Simulation summary

Crystal	Space group	System	Method	Remark	Result
amorphous Si2N2O with 1.7 NH2, 3.4 OH and 3.4 NH per nm²	-	MoCl5 adsorbed on a full inhibitor layer of (dimethylamino)trimethylsilane (bound by SiMe3(NMe2) + H* → SiC3H9* + C2H7N; 2.5 per nm²), 1.18 nm² cell	r2SCAN+rVV10	one patch of a glass that a learned potential made; the slab has a lower form	shortest adsorbate–surface Cl–H distance (Cl of the adsorbate, H of the surface) 2.77 Å; Mo height of the precursor above the pristine layer's top heavy atom 2.2 Å; Bader charge of the adsorbate -0.21 e
dried amorphous SiO₂ substrate with exposed, strained silicon sites and 1.4 × 10¹⁴ free OH groups per cm²	-	Si atom (in C6H16NSi; bonded to 2 H and N, and to O of the surface) of reacted SiH3(NiPr2) (split into C6H16NSi (on O) and H (on Si)), coverage 0.69 per nm²	r2SCAN on r2SCAN+rVV10 geometries	one small patch, and a learned potential made the glass; the surface is metastable, as it has a lower form; other products may be lower	atoms-in-molecules (AIM) charge on Si in the ground state 2.91 e; Bader charge on Si in the core-hole state, including the charge of the hole 2.53 e; extra electrons in the adsorbate's Bader volumes with the core hole relative to the ground state (overestimate of charge transfer) 0.22
gas-phase dissociative ionization e⁻ + NHiPr → (CH3)2CNH⁺ + H + 2 e⁻	-	parent molecule: isopropylaminyl radical	ωB97M-V//ωB97X-D3(BJ)	not checked against measurements	thermochemical threshold E_th(0 K) 9.99 eV
adsorbed SiF₄ on Co/Si-terminated CoSi₂(110)	-	-	optB88-vdW//rev-vdW-DF2	the same calculation in rev-vdW-DF2 missed its lab check	E_ad (negative = bound) -0.29 eV; ΔE_f (vs. HF(g), SiH₄(g), H₂(g)) -5.65 eV
interstitial H in amorphous In-Ga-Zn-O with an In:Ga:Zn atomic ratio of 5:1:3	-	charge -1, with H bonded to In at 1.76 Å, Ga at 2.04 Å, and 2.49 Å from the nearest O	r²SCAN	a learned potential made the glass; this method's wavenumbers just missed their lab check	highest hydrogen mode frequency, harmonic 1664 1/cm; Bader charge on H -0.41 e
amorphous InGaZnO4 (cooled at 3 K/ps)	-	In atom (neighbours O at 2.13, 2.16, 2.18, 2.18 and 2.22 Å; nearest metal Ga at 3.10 Å; 2.36 Å from the defect) at an O vacancy (charge +1; the missing O was bonded to 3 In; nearest metals In at 1.8 Å, In at 2.3 Å, In at 2.4 Å, Ga at 2.9 Å and Ga at 3.5 Å)	HSE06 on r2SCAN geometries	not checked against measurements; a learned potential made the glass; it may ionize in a larger cell; this method's Ga and In couplings were 30 to 70% too small in two measured radicals; the isotropic part lacks core polarization; this form is never the stable one in HSE06	¹¹⁵In hyperfine tensor average (A_xx + A_yy + A_zz)/3 211 MHz; ¹¹⁵In A-tensor principal value (smallest by absolute value) 204 MHz; ¹¹⁵In hyperfine interaction along the principal axis of second-strongest coupling 204 MHz; principal hyperfine parameter A_ii of ¹¹⁵In (largest in magnitude) 224 MHz
OH-terminated amorphous TiO₂ (4.1 OH nm⁻²)	-	reaction OH* + BuSH → SBu* + H2O (BuSH = butanethiol), 1.46 nm² cell	HSE06-D3(BJ)//r2SCAN+rVV10	r2SCAN+rVV10 missed its lab check on barriers; one patch of a glass that a learned potential made	ΔE‡ (from the adsorbed state) 0.40 eV; TS energy relative to separated reactants -0.87 eV
splitting of CHNC* into co-products CH* and CN* on the (111) face of rhodium	-	-	optB88-vdW//rev-vdW-DF2	not checked against measurements	ΔE_r (each adsorbed species calculated separately) -0.71 eV
zinc blende GaP	F4̄3m	Si interstitial defect	r²SCAN	the guest may have taken a host atom's site	shortest Si–P separation, defect charge 0 2.23 Å; shortest Si–P separation, defect charge -1 2.32 Å; shortest Si–Ga separation, defect charge -2 2.31 Å
reaction Rh(CH3CH(CH2)CH3)Cl2* → RhCl2* + CH3CH(CH2)CH3* on RhAl(110)	-	-	non-spin-polarized r2SCAN+rVV10//rev-vdW-DF2	the same calculation in rev-vdW-DF2 missed its lab check; these minima needn't be the lowest	forward barrier height from the neighbouring reactant-side minimum to the transition state 0.814 eV; activation energy for the back reaction from the local minimum just after the saddle point 1.042 eV
NH₂ on NH/Mo(110) at a precoverage of 7.1 NH/nm²	-	1.12 nm² cell	r2SCAN+rVV10//rev-vdW-DF2	the same calculation in rev-vdW-DF2 missed its lab check on clean surfaces; the layer has a lower arrangement that the search missed; the search may have missed a lower arrangement of the layer	formation energy referenced to gas-phase NH₃ and H₂ -1.07 eV; change in adsorption energy relative to the clean surface (positive = weaker binding) 0.23 eV
the gas-phase dissociative electron attachment e⁻ + SiMe3(OCH2CF3) → SiMe3 + OCH2CF3⁻	-	-	PBE0-D3(BJ)//ωB97X-D3(BJ)	not checked against measurements	thermochemical threshold E_th(0 K) 2.52 eV